Calculated properties

According to PET-MAD-S 1.6+D3(BJ) (machine-learned potential), NaTaN2 (space group I-42d) has a shear modulus (Hill average) of 34.15 GPa, a Young's modulus (Hill average) of 87.24 GPa, an elastic constant C11 of 116.8 GPa, an elastic constant C12 of 34.80 GPa, an elastic constant C13 of 52.69 GPa and an elastic constant C33 of 78.02 GPa.
At the PET-OMAD-S+D3(BJ) (machine-learned potential) level, Ca2GeI6 (space group R-3m) shows a shear modulus (Hill average) of 9.89 GPa, a Young's modulus (Hill average) of 25.24 GPa, an elastic constant C11 of 35.43 GPa, an elastic constant C12 of 12.00 GPa, an elastic constant C13 of 11.43 GPa and an elastic constant C33 of 29.24 GPa.
At the MACE-MPA-0+D3(BJ) (machine-learned potential) level, MgHgZn2Se4 (space group P3m1) shows a shear modulus (Hill average) of 16.46 GPa, a Young's modulus (Hill average) of 44.83 GPa, an elastic constant C11 of 76.35 GPa, an elastic constant C12 of 45.41 GPa, an elastic constant C13 of 36.60 GPa and an elastic constant C33 of 95.92 GPa.
At the PBEsol level, LiIn3Sb2Te2 (space group P-4m2) shows a shear modulus (Hill average) of 14.66 GPa, a Young's modulus (Hill average) of 38.26 GPa, an elastic constant C11 of 63.37 GPa, an elastic constant C12 of 15.97 GPa and an elastic constant C13 of 24.98 GPa.
At the PET-OMat-S (machine-learned potential) level, SrPtZn2 (space group R-3m) shows a shear modulus (Hill average) of 20.81 GPa, a Young's modulus (Hill average) of 55.75 GPa, an elastic constant C11 of 130.2 GPa, an elastic constant C12 of 69.16 GPa, an elastic constant C13 of 23.52 GPa and an elastic constant C33 of 72.36 GPa.
At the PET-OMAD-S+D3(BJ) (machine-learned potential) level, RbZnSbCl6 (space group P312) shows a shear modulus (Hill average) of 4.60 GPa, a Young's modulus (Hill average) of 12.70 GPa, an elastic constant C11 of 35.81 GPa, an elastic constant C12 of 26.84 GPa, an elastic constant C13 of 16.51 GPa and an elastic constant C33 of 13.45 GPa.
At the PBEsol level, CdGaSbTe (space group R3m) shows a shear modulus (Hill average) of 21.65 GPa, a Young's modulus (Hill average) of 56.21 GPa, an elastic constant C11 of 77.45 GPa, an elastic constant C12 of 30.43 GPa, an elastic constant C13 of 28.03 GPa and an elastic constant C33 of 91.26 GPa.
At the EAM (force field) level, TiAg5 (space group P4/mmm) shows a shear modulus (Hill average) of 29.98 GPa, a Young's modulus (Hill average) of 82.05 GPa, an elastic constant C11 of 163.2 GPa, an elastic constant C12 of 61.75 GPa, an elastic constant C13 of 91.78 GPa and an elastic constant C33 of 120.2 GPa.
At the MACE-MPA-0 (machine-learned potential) level, Y4AgAu3Te2 (space group Imm2) shows a shear modulus (Hill average) of 20.64 GPa, a Young's modulus (Hill average) of 56.13 GPa, a highest zone-centre vibration of the computed cell of 196.6 cm⁻¹, an energy of mixing from Y2Ag2Te and Y2Au2Te in the P-6m2 structure of -10.69 meV/atom, a Poisson's ratio (Hill average) of 0.360 and a longitudinal speed of sound in a polycrystal of 3.420 km/s.
According to PET-OMAD-S (machine-learned potential), TaW2Mo (space group Immm) has a shear modulus (Hill average) of 98.55 GPa, a Young's modulus (Hill average) of 262.4 GPa, a Poisson's ratio (Hill average) of 0.331, a longitudinal speed of sound in a polycrystal of 4.835 km/s, a transverse speed of sound in a polycrystal of 2.428 km/s and an elastic Debye temperature of 321.7 K.
At the PET-MAD-S 1.6 (machine-learned potential) level, NbCu (space group P4/mmm) shows a shear modulus (Hill average) of 50.30 GPa, a Young's modulus (Hill average) of 136.5 GPa, a Poisson's ratio (Hill average) of 0.357, a longitudinal speed of sound in a polycrystal of 5.053 km/s, a transverse speed of sound in a polycrystal of 2.385 km/s and an elastic Debye temperature of 326.3 K.
At the PBEsol level, ScIn2AlN4 (space group Amm2) shows a shear modulus (Hill average) of 57.69 GPa, a Young's modulus (Hill average) of 153.4 GPa, a Poisson's ratio (Hill average) of 0.330, a longitudinal speed of sound in a polycrystal of 6.498 km/s and a transverse speed of sound in a polycrystal of 3.275 km/s.
At the MACE-MPA-0 (machine-learned potential) level, Nb6RhNi (space group Pm-3) shows a shear modulus (Hill average) of 79.39 GPa, a Young's modulus (Hill average) of 209.9 GPa, an elastic constant C11 of 337.6 GPa, an elastic constant C12 of 125.7 GPa, an elastic constant C44 of 65.36 GPa and a Poisson's ratio (Hill average) of 0.322.
According to PET-MAD-S 1.6 (machine-learned potential), Cs2HgGeCl6 (space group Fm-3m) has a shear modulus (Hill average) of 13.29 GPa, a Young's modulus (Hill average) of 34.95 GPa, an elastic constant C11 of 49.32 GPa, an elastic constant C12 of 22.48 GPa, an elastic constant C44 of 13.21 GPa and a Poisson's ratio (Hill average) of 0.315.
According to MACE-MPA-0 (machine-learned potential), InCrO2 (space group R-3m) has a shear modulus (Hill average) of 60.49 GPa, a Young's modulus (Hill average) of 156.5 GPa, an elastic constant C11 of 229.8 GPa, an elastic constant C12 of 78.33 GPa, an elastic constant C13 of 36.28 GPa and an elastic constant C33 of 391.9 GPa.
At the MEAM (force field) level, CrCo5 (space group P4/mmm) shows a shear modulus (Hill average) of 71.41 GPa, a Young's modulus (Hill average) of 190.9 GPa, an elastic constant C11 of 319.3 GPa, an elastic constant C12 of 111.7 GPa, an elastic constant C13 of 159.1 GPa and an elastic constant C33 of 258.5 GPa.